Computed values

1. Mn₃Cr₃Ge₂ (R32): DFT-PBEsol cell volume per atom 11 A^3/atom
2. BeCN₂ (I4̄2d): DFT-PBEsol cell volume per atom 9 A^3/atom
3. ordered Mg₀.₅Zn₀.₅Te (Pmn2₁): DFT-HSE06 cell volume per atom 31 A^3/atom
4. Ge₈SiC₇ (P3m1), (0001) in-plane biaxial strain of +1.6%: GFN1-xTB (tight binding) cell volume per atom 15 A^3/atom